Simulation summary

Q: What does r2SCAN with half a core hole give for the O atom (of those within 4 Å) whose 1s level changes most at an O vacancy (charge +2) in amorphous InGaZnO4 of low density (5.53 g/cm³) (remark: such values missed their lab check; a learned potential made the glass; some sites include a lasting rearrangement of the glass)?
A: The highest of 16 site-resolved oxygen K-edge absorption centroids (taken from 528 to 548 eV, spectra broadened by 1 eV and calibrated to the experimental ZnO peak) is 539.39 eV, the 1σ spread of the O K-edge absorption centroid over 16 sites is 0.38 eV, the O K-edge XAS onset shift vs. the same atom without the defect (mean of 16 sites) is -0.09 eV, the O K-edge absorption onset shift relative to the same atom without the defect, minimum over 16 sites is -0.96 eV, the displacement of the oxygen K-edge absorption threshold energy from the same atom's defect-free value, maximum over 16 sites is 0.80 eV and the O K-edge onset shift std. dev. (1σ, 16 sites) is 0.55 eV.